Calculated properties

PBEsol+DMFT at 600 K with a fixed double counting, paramagnetic run on breithauptite (nickel antimonide) finished: DMFT spectral gap in the paramagnetic state = 0.0 eV, DMFT mass renormalization = 1.20, DMFT Sommerfeld coefficient C_el/T per formula unit = 2.3 mJ/(mol K²), largest instantaneous local magnetic moment along one axis from DMFT = 0.96 Bohr magnetons, largest long-lived local moment of the paramagnet along a single axis from dynamical mean-field theory = 0.05 Bohr magnetons